DFT results

cubic perovskite BaMoO3 in Pm-3m / r2SCAN+DMFT at 600 K / magnetic-ion contribution to the states at the poorer edge of the DMFT gap (0 if there is no gap or a wide band sets it) 0.00 %
CaRuSb2Te6 in P2/m / r2SCAN meta-GGA / atomic volume 32.1 Å³/atom
CoHfO3 (cobalt hafnium oxide) in P6_3cm / r2SCAN+U / atomic volume 11.5 Å³/atom
BeSiN2 (11-20) in P3m1 / r2SCAN meta-GGA / valence band maximum below the vacuum level 5.63 eV